bare wurtzite ZnO(10-10), F atom (bonded to Zn of the surface) of reacted NF3 (split into FN (on O) and 2 × F (on Zn)), coverage 0.75 per nm² by r²SCAN+rVV10 (remark: other products may be lower) → bond length F-Zn (to the surface) 1.86 Å, height above the adsorbate-free surface's top heavy atom 1.6 Å
O_i near the m-HfO₂(001)/a-SiO₂ interface, 0.3 Å into the monoclinic HfO2 from interface 2, bonded to 2 O at charge +2, bonded to 2 Hf + 1 Si at charge -2, Fermi level at the VBM of monoclinic HfO2, against O2 molecules by HISS (remark: one site in one model; the defect moves or rebonds away from this site; its depth differs with its charge; not checked against measurements) → formation energy (charge +1) -1.56 eV
the gas-phase protolysis Zr(N(CH3)2)4 + HI → Zr(N(CH3)2)3I + HN(CH3)2 by r²SCAN-D4//ωB97X-D3(BJ) (remark: the same calculation in ωB97M-V missed its lab check on transition metals' reaction enthalpies) → reaction enthalpy at 298 K -117.2 kJ/mol
freestanding (001)-oriented ZrO₂ thin film 6 cation layers thick, cut from the ferroelectric orthorhombic Pca2_1 phase, polar c axis, 1×2 cell, 2 OH⁻ on the P+ face and 2 H⁺ on the P− face, 2 Nd_Zr + 1 V_O per 53 Å² cell, Nd in the outermost cation layer of the P+ face by PBEsol on r²SCAN+rVV10 geometries (remark: the same calculation in r2SCAN+rVV10 missed its lab check; includes a lasting rearrangement of the host; includes a rearrangement of a face with the dopants in the middle) → segregation energy from the film's middle (negative if favorable) -0.430 eV per Nd
the gas-phase protolysis Ti(N(CH3)2)3Cp + HCOOH → Ti(N(CH3)2)2(HCOO)Cp + HN(CH3)2 by ωB97M-V//ωB97X-D3(BJ) → Eckart tunneling factor at the highest transition state (100 °C) 1, Eckart tunneling factor at the highest transition state (200 °C) 1, Eckart tunneling factor at the highest transition state (300 °C) 1, Eckart tunneling factor at the highest transition state (400 °C) 1
cubic ordered ZnSe₀.₂₅S₀.₇₅ (P4̄3m), Re dopant on a Zn site, alloy with ordered site occupancies by DD-RSH-CAM → distance from the Re atom to its nearest neighbour, S (charge 0) 2.42 Å, displacement of the Re atom from the lattice site (charge 0) 0.21 Å, distance from the Re atom to its nearest neighbour, S (charge -1) 2.38 Å, displacement of the Re atom from the lattice site (charge -1) 0.53 Å
3C-silicon carbide (F4̄3m), H at an interstitial site complexed with the C vacancy, 3C polytype, charge +1, Cs but nearly C2v symmetry, local vibrational mode: the highest of 2, mainly a stretch of Si-H by PBEsol at r²SCAN's lattice (remark: rough, as the stretch pulls hard on its neighbours) → harmonic wavenumber (90-site cell, one k-point) 1560 cm-1
α-aluminum oxide (R3̄c), Zn dopant on an Al site complexed with an Y dopant on an Al site, charge +1, spin 1, about C1 symmetry, nucleus: Y with 8 O at 2.07 to 3.03 Å, part of the defect, 3.09 Å from the atom with the most spin by PBEsol on HSE06 geometries (remark: the isotropic part lacks core polarization) → isotropic ⁸⁹Y hyperfine coupling a -3.88 MHz, axial ⁸⁹Y hyperfine coupling b (A∥ = a + 2b) -2.16 MHz